Simulation summary

| formula | symmetry | case | measured | theory | remark | result |
|---|---|---|---|---|---|---|
| rock-salt TaC | Fm-3m | - | C44 = 190 GPa (B1, single crystal, neutron data), Poisson's ratio = 0.24 (face centered cubic), Debye temperature = 573 K (from elastic constants, per gram-atom of alloy) | r2SCAN | - | elastic constant C44 193.0 GPa; νH 0.223; longitudinal sound speed in the polycrystalline material 6.711 km s⁻¹; S-wave velocity of the polycrystalline material 4.006 km s⁻¹; Debye temperature from elastic constants 591.7 K |
| rhombohedral InGa₂Al₃P₆ | R3 | - | - | GFN1-xTB (tight binding) | - | elastic constant C44 28.35 GPa; νH 0.286; empirically estimated Vickers hardness 5.311 GPa; longitudinal sound speed in the polycrystalline material 6.046 km s⁻¹; S-wave velocity of the polycrystalline material 3.308 km s⁻¹; Debye temperature from elastic constants 389.4 K |
| trigonal TlCdCrCl₆ | P312 | - | - | SevenNet-0 (machine-learned potential) | - | elastic constant C44 6.38 GPa; νH 0.349; longitudinal sound speed in the polycrystalline material 2.790 km s⁻¹; S-wave velocity of the polycrystalline material 1.345 km s⁻¹; Debye temperature from elastic constants 145.7 K |
| tetragonal Ba₄AsTe₂I | I4/mmm | cell parameters taken from Ba₄SbTe₂I | - | PET-MAD-S 1.6 (machine-learned potential) | - | elastic constant C44 11.37 GPa; νH 0.229; longitudinal sound speed in the polycrystalline material 3.019 km s⁻¹; S-wave velocity of the polycrystalline material 1.791 km s⁻¹; Debye temperature from elastic constants 166.8 K |
| tetragonal FeIrNi₆ | P4/mmm | - | - | r2SCAN | doubtful | elastic constant C44 125.3 GPa; orbital magnetic moment of the most magnetic element 0.044 Bohr magnetons; νH 0.317; longitudinal sound speed in the polycrystalline material 5.623 km s⁻¹; S-wave velocity of the polycrystalline material 2.909 km s⁻¹; Debye temperature from elastic constants 432.0 K |
| Al5AsSb4 | I-4 | - | - | SevenNet-0+D3(BJ) (machine-learned potential) | - | elastic constant C44 23.36 GPa; νH 0.354; empirically estimated Vickers hardness 2.791 GPa; longitudinal sound speed in the polycrystalline material 4.421 km s⁻¹; S-wave velocity of the polycrystalline material 2.101 km s⁻¹; Debye temperature from elastic constants 232.8 K |
| tetragonal AuInGeS₄ | I4̄ | - | - | PET-OMAD-S+D3(BJ) (machine-learned potential) | - | elastic constant C44 14.46 GPa; νH 0.352; longitudinal sound speed in the polycrystalline material 3.320 km s⁻¹; S-wave velocity of the polycrystalline material 1.586 km s⁻¹; Debye temperature from elastic constants 188.9 K |
| trigonal ordered CoAl₀.₅In₀.₅ | P3̄m1 | - | - | MACE-MPA-0 (machine-learned potential) | - | elastic constant C44 64.43 GPa; νH 0.294; longitudinal sound speed in the polycrystalline material 5.532 km s⁻¹; S-wave velocity of the polycrystalline material 2.986 km s⁻¹; Debye temperature from elastic constants 417.3 K |
| hexagonal BaSc₂Al₂O₇ | P6₃/m | P = 4.5 GPa | - | MACE-MPA-0 (machine-learned potential) | - | elastic constant C44 59.80 GPa; νH 0.306; longitudinal sound speed in the polycrystalline material 7.509 km s⁻¹; S-wave velocity of the polycrystalline material 3.973 km s⁻¹; Debye temperature from elastic constants 556.3 K |
| rhombohedral Mg₂LuAu₂Ga₂ | R3̄m | - | - | PET-OMat-S (machine-learned potential) | - | elastic constant C44 33.71 GPa; νH 0.305; longitudinal sound speed in the polycrystalline material 3.571 km s⁻¹; S-wave velocity of the polycrystalline material 1.891 km s⁻¹; Debye temperature from elastic constants 232.9 K |
| TiMnRh2 | P4/mmm | - | - | PET-OMat-S (machine-learned potential) | not the ground state | elastic constant C44 94.36 GPa; νH 0.302; longitudinal sound speed in the polycrystalline material 5.172 km s⁻¹; S-wave velocity of the polycrystalline material 2.755 km s⁻¹; Debye temperature from elastic constants 376.8 K |
| cubic TiAgNiGa | F4̄3m | - | - | r2SCAN | - | elastic constant C44 67.61 GPa; νH 0.421 |